Formula & Space group & System & Functional & Remark & Result \\
\hline
WTiSi3C5 & P3m1 & -0.8% uniaxial strain along [11-20] & DFT-PBEsol & - & calculated band gap 0.00 eV \\
MoBa$_{3}$O$_{6}$ & C2/m & -1% equibiaxial strain in (010) & PBE0+SOC & - & calculated smallest direct gap 4.498 eV \\
Ir$_{2}$Nb$_{3}$Zr$_{3}$ & Pmm2 & - & LAK & doubtful: it includes the strain energy of another functional's geometry & formation energy -0.48 eV/atom \\
chalcopyrite MgSiAs$_{2}$ & - & at 1 GPa & DFT (r2SCAN) & without LO-TO splitting & highest zone-center phonon frequency 399 cm-1 \\
Ga$_{2}$HgPdLa & I$\bar{4}$m2 & - & DFT (r2SCAN) & - & volume 21.0 Å³/atom \\
SrCuAgTe2 & I-4m2 & - & LDA (VWN) & doubtful: it includes the strain energy of another functional's geometry & energy of mixing from SrAg2Te2 and SrCu2Te2 in the I4/mmm structure 36.31 meV/atom \\
CsRbTeF6 & P3 & -0.5% biaxial strain in the (0001) plane & hybrid DFT (HSE06) & - & calculated band gap 6.19 eV \\
BiCaO$_{2}$I & I4mm & - & DFT (r2SCAN) & - & volume 21.5 Å³/atom \\